Computed values

1. rhombohedral Sb (space group R-3m), +0.5% biaxial strain in the (11-20) plane: r²SCAN E(ε) − E(0) 0.331 meV per atom, mean in-plane normal stress in the tension-positive convention 0.330 GPa
2. Hg3ZnS2Te2 (space group Pmm2), -1.2% biaxial strain in the (001) plane: PET-OMat-S+D3(BJ) (machine-learned potential) E(ε) − E(0) 1.096 meV per atom, mean in-plane normal stress in the tension-positive convention -0.510 GPa
3. GaNaO$_2$ (space group No. 122), -3% isotropic strain within the (100) plane: DFT-LDA E(ε) − E(0) 10.53 meV per atom, mean in-plane normal stress in the tension-positive convention -4.483 GPa
4. Ga$_5$InSb$_6$ (space group No. 156), -1% isotropic strain within the (10-10) plane: r²SCAN+D3(BJ) E(ε) − E(0) 2.170 meV per atom, mean in-plane normal stress in the tension-positive convention -1.203 GPa
5. monoclinic Y$_2$O$_3$ (space group No. 12), under uniaxial strain of +2.25% in the [100] direction, other dimensions fixed: SevenNet-0+D3(BJ) (machine-learned potential) E(ε) − E(0) 3.692 meV per atom, σ (uniaxial, tension positive) 3.726 GPa
6. zinc-blende ZnS (space group F-43m), +2% uniaxial strain along [001], other dimensions held: Stillinger-Weber (force field) E(ε) − E(0) 2.373 meV per atom, σ (uniaxial, tension positive) 1.866 GPa
7. MgZnO2 (space group P-4m2), +2% uniaxial strain along [001], other dimensions held: rigid-ion Morse (force field) E(ε) − E(0) 2.231 meV per atom, σ (uniaxial, tension positive) 2.989 GPa
8. AgCu$_3$Nb$_6$ (space group No. 38), (010) in-plane biaxial strain of -2.25%, no out-of-plane cell relaxation: PET-OMat-S (machine-learned potential) E(ε) − E(0) 19.95 meV per atom, mean in-plane normal stress in the tension-positive convention -9.060 GPa